1. amorphous Al₂O₃ with 7.2×10¹⁴ OH/cm², H2 adsorbed on a full inhibitor layer of methanesulfonic acid (bound by MeSO3H + OH* → CH3SO3* + H2O; 3.6 per nm²), cell footprint 1.11 nm²: transition-state theory on ωB97M-V//r²SCAN+rVV10 (remark: r2SCAN+rVV10 missed its lab check on layers' densities and losses; one patch of a glass that a learned potential made; the reference surface relaxed to a lower form; the slab has a lower form) log10 k_des (k_des in s⁻¹) for desorption of the intact molecule at 150 °C 12.9, log10 k_des (k_des in s⁻¹) for desorption of the intact molecule at 250 °C 12.9, log10 k_des (k_des in s⁻¹) for desorption of the intact molecule at 350 °C 12.8, log10 k_des (k_des in s⁻¹) for desorption of the intact molecule at 450 °C 12.8
2. the reaction Ti(CH3CH(CH2)CH3)I3* + H* → TiI3* + CH3CH(CH3)CH3* on Al-terminated γ-TiAl(110): rev-vdW-DF2 (remark: this method missed its lab check; a lower path, on which other bonds change too, may exist) E_a relative to separately adsorbed reactants 1.52 eV
3. perovskite SrHfO₃:Ga,Ta (1 Ga_Hf + 1 Ta_Hf per 8 f.u.), lowest-energy configuration found, zero stress, space group P-1, pseudocubic axes with a ≤ b ≤ c: r²SCAN+rVV10 (remark: this method missed its lab check) soft-mode frequency (E ∥ a) 203 1/cm, polar soft-mode frequency ω_SM along b 197 1/cm, soft-mode frequency along the c axis 189 1/cm, soft-mode fraction of the ionic dielectric tensor component ε_ion,aa 0.11, relative weight of the soft mode in the phonon part of the permittivity (E ∥ b) 0.10, fraction of the c-axis ionic permittivity due to the soft mode 0.16
4. β-Si₃N₄(0001) substrate with reactive-site densities of 6.0 NH₂/nm² and 6.0 NH/nm², reaction N-H* + SiH3(NSi2H6) → N-SiH3* + disilazane (first ligand exchange), cell cross-section 1.50 nm² parallel to the surface: transition-state theory on r²SCAN+rVV10 (remark: this method missed its lab check on barriers; a higher saddle may lie on the way; a lower path may exist) log10 of the rate constant in s⁻¹ from the adsorbed state at 300 °C 3.1, log10 of the rate constant in s⁻¹ from the adsorbed state at 400 °C 4.3
5. amorphous indium gallium zinc oxide with an atomic ratio of In:Ga:Zn = 3:1:1, In atom (neighbours O at 2.06, 2.08, 2.14, 2.18 and 2.28 Å; nearest metal In at 3.22 Å; 2.65 Å from the defect) at interstitial H (charge +1; as a hydroxyl; nearest metals Ga at 2.5 Å, Zn at 2.6 Å, In at 2.7 Å, In at 2.9 Å and In at 3.1 Å): HSE06 on r²SCAN geometries (remark: such values missed their lab check, which had only other elements; a learned potential made the glass) C_Q (e²qQ/h) of ¹¹⁵In -301 MHz, asymmetry parameter of the nuclear quadrupole interaction 0.41
6. intermediate in the aqueous cleavage of the Si-Si bond of SiH(OH)-SiH2 in the ring SiH(OH)(SiH2)4 (a cluster model of amorphous silicon) by water, 3 further explicit waters, in pure water, direct path with no adduct; at this point: with the bond broken and a new group on the center: B3LYP-D4/C-PCM interatomic distance r(Si-Si) for the bond to the departing group 4.280 Å
7. gas-phase reaction Al(NEtMe)3 → Al(NEtMe)2 + NEtMe: a collision-limit estimate on CCSD(T)//PBE0-D3(BJ) (remark: not checked against measurements) upper bound on log10(k∞/s⁻¹) at 200 °C -22.2, upper bound on log10(k∞/s⁻¹) at 300 °C -14.8, upper bound on log10(k∞/s⁻¹) at 400 °C -9.6
8. amorphous indium gallium zinc oxide with an atomic ratio of In:Ga:Zn = 10:1:1, O atom (bonded to 3 In and 1 Zn at 2.06 to 2.22 Å), quenched sample no. 4, free of defects: HSE06 on r²SCAN geometries (remark: such values missed their lab check; a learned potential made the glass) ¹⁷O quadrupole coupling C_Q (eQV_zz/h) -2.34 MHz
9. gas-phase reaction [WEt5]2 → 2 WEt5: ωB97M-V//PBE0-D3(BJ) (remark: not checked against measurements; spin-contaminated; a ground state's spin is unsure; the dimer is a loose pair) ΔH_298K of dissociation 26.9 kJ/mol, Gibbs free energy of reaction at 298 K and 1 bar -47 kJ/mol, Gibbs free energy of reaction at 500 K and 1 bar -99 kJ/mol, Gibbs free energy of reaction at 700 K and 1 bar -149 kJ/mol
10. addition RuOF₄(g) + NH₃(g) → Ru(NH₂)(OH)F₄(g): ωB97M-V//ωB97X-D3(BJ) (remark: not checked against measurements; spin-contaminated) enthalpy barrier at 298 K with respect to the free reactants on the triplet potential energy surface 97.4 kJ/mol
11. free-standing rutile (P42/mnm) SnO₂(101) slab with 6 cation layers, 2 N substituted for 3 O, 1× per 27 Å² surface cell on each side: r²SCAN+rVV10 (remark: not checked against measurements; the k-mesh can miss a band edge) χ (bulk CBM, two-surface average) 5.37 eV
12. Zr5Sb3S (P63/mcm), r2SCAN structure: HSE06 + Boltzmann transport with a constant relaxation time (remark: the same calculation in r2SCAN missed its lab check on Hall coefficients for a constant mean free path; a component's sign depends on the scattering that is assumed; so anisotropic that a polycrystal's value can lie far from the mean) 295 K ordinary Hall coeff. (low field, B along a, − for electrons, + for holes) -1.39 ×10⁻¹⁰ m³/C, weak-field ordinary Hall constant at 295 K for a c-axis field (positive if hole-like) 9.04 ×10⁻¹⁰ m³/C, direction-averaged initial slope dρ_H/dB of the ordinary Hall resistivity at 295 K (negative if electron-like) 2.09 ×10⁻¹⁰ m³/C
13. SiClCH₃* → CH₃* + SiCl* on hex. MoSi₂(10-11) (Si-term.): harmonic transition-state theory on r²SCAN+rVV10//rev-vdW-DF2 (remark: the same calculation in rev-vdW-DF2 missed its lab check on barriers) log10(k_1/s⁻¹), forward step, T = 200 °C 0.4, log10(k_1/s⁻¹), forward step, T = 300 °C 2.5, log10(k_1/s⁻¹), forward step, T = 400 °C 4.0, log10 k_b (s⁻¹ per site, unit coverages) at 300 °C 0.2
14. the reaction CH3N(CH3)CH2C(CH2)O* → CH3N(CH3)CHC(CH2)O* + H* on Ni-terminated δ-Ni2Si(100) (axes b < a < c): harmonic transition-state theory on RPBE//rev-vdW-DF2 log10(k_1/s⁻¹), forward step, T = 200 °C 6.9, log10(k_1/s⁻¹), forward step, T = 300 °C 8.3, log10(k_1/s⁻¹), forward step, T = 400 °C 9.3, log10 k_b (s⁻¹ per site, unit coverages) at 300 °C 9.9
15. reduced-density amorphous InGaZnO₄ (ρ = 4.75 g cm⁻³), In atom (bonded to 5 O; 3.90 Å from the defect) at an O vacancy holding two H (charge +2; as one H on metal and a hydroxyl; the missing O was bonded to 2 In, 1 Ga and 1 Zn; nearest metals Zn at 2.0 Å, Ga at 2.1 Å, In at 2.6 Å, In at 2.7 Å and Ga at 3.3 Å): r²SCAN (remark: not checked against measurements; a learned potential made the glass; without the cell's charged background, about 0.2 eV higher per unit of positive charge; with the core hole its sign may differ) initial-state chemical shift of the In 1s binding energy from its mean in the defect-free film -0.11 eV, change in the atom's initial-state In 1s binding energy on introducing the defect 0.16 eV
16. amorphous In-Zn mixed oxide with a molar In-to-Zn ratio of 1:1, Zn atom (bonded to 5 O at 1.97 to 2.26 Å), quenched sample no. 4, free of defects: r²SCAN (remark: such values missed their lab check; a learned potential made the glass) zinc-67 quadrupolar coupling C_Q 28.3 MHz, asymmetry parameter of the nuclear quadrupole interaction 0.45